Simulation summary

According to r2SCAN on HSE06 geometries, a Mn–N defect pair (Mn_Ga–N_i) in wurtzite gallium mononitride (charge 0, spin 5/2, about C1 symmetry, nucleus: Ga with 4 N at 1.93 to 1.96 Å, 3.1 Å from the atom with the most spin) (remark: a state with opposed spins is lower; not HSE06's ground state) has a ⁶⁹Ga quadrupolar coupling constant CQ of 6.18 MHz and a site spin magnetisation (Voronoi-cell integration) of 0.007 electrons.